Simulation summary

tetragonal Ta2WMn [P4/mmm, No. 123] by DFT (PBEsol) => a-axis length 3.128 Å, c-axis lattice parameter 6.274 Å, D_calc 16.25 g/cm^3, average nearest-neighbor distance ⟨dNN⟩ 2.693 Å, minimum nearest-neighbour distance 2.674 Å
rhombohedral NaAcTe2 [R-3m, No. 166] by HSE06 hybrid DFT => a-axis length 4.762 Å, c-axis lattice parameter 22.60 Å, D_calc 5.671 g/cm^3, average nearest-neighbor distance ⟨dNN⟩ 3.329 Å, minimum nearest-neighbour distance 3.327 Å
orthorhombic Ca2PtAu [Amm2, No. 38] by r2SCAN meta-GGA => a-axis length 4.477 Å, lattice parameter b 3.955 Å, c-axis lattice parameter 10.79 Å
monoclinic HfTi7N8 [C2/m, No. 12], substitutional O on the N site (site 2 of 4), 12.5% O-doped by r2SCAN meta-GGA => a-axis length 19.86 Å, lattice parameter b 3.030 Å, c-axis lattice parameter 5.255 Å, mean distance between the dopant and its 6 nearest neighbours 2.233 Å, relative change in volume per atom 0.374 %
hexagonal Co2Al5 [P63/mmc, No. 194], substitutional Sb on the Al site (next to 6 Al and 6 Co), 1-in-20 replacement by r2SCAN meta-GGA => a-axis length 7.712 Å, c-axis lattice parameter 7.512 Å, mean distance between the dopant and its 12 nearest neighbours 2.651 Å, relative change in volume per atom 2.499 %
Pb3ZnSTe3 [Amm2] by r2SCAN meta-GGA => a-axis length 4.428 Å, lattice parameter b 11.86 Å, c-axis lattice parameter 9.916 Å
trigonal hafnium(IV) telluride [P-3m1, No. 164], -2.4% biaxial strain in the (0001) plane by rev-vdW-DF2 => a-axis length 3.841 Å, c-axis lattice parameter 6.783 Å; vs experiment: unstrained HfTe2 (octahedral coordination, P-3m1): a = 3.949, c = 6.651 Å
rhombohedral CaRuGa2 [R-3m, No. 166], substitutional Ag on the Ru site, 1-in-8 replacement by r2SCAN meta-GGA => a-axis length 4.231 Å, c-axis lattice parameter 15.69 Å, mean distance between the dopant and its 6 nearest neighbours 2.621 Å, relative change in volume per atom 1.082 %
tetragonal Nb5SiAs2 [I4/mcm, No. 140] by r2SCAN meta-GGA => a-axis length 10.08 Å, c-axis lattice parameter 5.124 Å, D_calc 8.197 g/cm^3, average nearest-neighbor distance ⟨dNN⟩ 2.631 Å, minimum nearest-neighbour distance 2.562 Å
rhombohedral FeCuBi2O6 [R3, No. 146] by r2SCAN meta-GGA (remark: not the ground state; doubtful) => a-axis length 5.519 Å, c-axis lattice parameter 13.66 Å
Rb2KCu3As2 [R-3m] by HSE06 hybrid DFT => a-axis length 6.035 Å, c-axis lattice parameter 20.74 Å, D_calc 4.192 g/cm^3, average nearest-neighbor distance ⟨dNN⟩ 2.811 Å, average distance d_avg from As to the 3 nearest atoms 2.350 Å
LaGa2Ge2 [P-3m1] by r2SCAN meta-GGA => a-axis length 4.396 Å, c-axis lattice parameter 6.812 Å
orthorhombic Cd5ZnSe5Te [Pmm2, No. 25], substitutional Tl on the Cd site (site 5 of 5), 1-in-10 replacement by r2SCAN meta-GGA => a-axis length 4.340 Å, lattice parameter b 4.366 Å, c-axis lattice parameter 18.59 Å, mean distance between the dopant and its 4 nearest neighbours 2.846 Å, relative change in volume per atom 2.057 %
monoclinic Ba3Au2Ge4 [C2/m, No. 12] by r2SCAN meta-GGA => a-axis length 12.57 Å, lattice parameter b 4.444 Å, c-axis lattice parameter 9.135 Å
Zr4PtCu [I422] by r2SCAN meta-GGA => a-axis length 6.682 Å, c-axis lattice parameter 5.280 Å, D_calc 8.785 g/cm^3, average nearest-neighbor distance ⟨dNN⟩ 2.773 Å, minimum nearest-neighbour distance 2.640 Å
In4HgTe3 [P2/c] by r2SCAN meta-GGA => a-axis length 7.673 Å, lattice parameter b 8.799 Å, c-axis lattice parameter 7.540 Å, D_calc 7.199 g/cm^3, average nearest-neighbor distance ⟨dNN⟩ 3.071 Å, conventional unit-cell parameter β 109.1 deg